| crystal | symmetry | method | theoretical E_CBM − E_VBM over the mesh k-points only (may exceed the true E_g, taken as 0 if below 0.1 eV) [eV] |
|---|---|---|---|
| Cu2CrF5 | #15 | DFT-r2SCAN | 0.00 |
| CdFe2TiO6 | #146 | DFT-r2SCAN | 1.58 |